Computed values

We ran r²SCAN+U on CrMnNi$_{2}$KF$_{12}$ (Pmm2, #25) and found that its net magnetic moment is 0.59 μB per atom.

When the bismuth oxide Bi$_{6}$O$_{13}$ (Imm2, #44) is calculated with r²SCAN+D4, the net magnetic moment is 0.00 μB per atom.